DFT results

Formula & Space group & Method & Calculated smallest valence-to-conduction band gap at the same k-point [eV] \\
\hline
Ag2PdO2 & C2/m & hybrid DFT (HSE06) & 1.930 \\